| formula | space group | case | method | binding energy of the lowest singlet exciton by the Bethe-Salpeter equation [eV] | height of the first bright exciton above the lowest singlet [meV] | separation of the lowest singlet from the first that isn't dark [meV] | total oscillator strength of the first bright exciton [per nm³] | best-polarised oscillator strength of the first bright exciton [per nm³] | height of the lowest singlet exciton above the lowest triplet [meV] |
|---|---|---|---|---|---|---|---|---|---|
| wolframite InTaO4 | P2/c | gap: HSE06 | the Bethe-Salpeter equation (on r2SCAN's bands) | 0.732 | 99 | 99 | 0.20 | 0.6 | 125.5 |